First-principles data

[DFT-r2SCAN] tetragonal Li₂Sn₅ in P4/mbm, No. 127, geometry optimized at the r²SCAN level: ⟨vF⟩ = 12.4 ×10⁵ m/s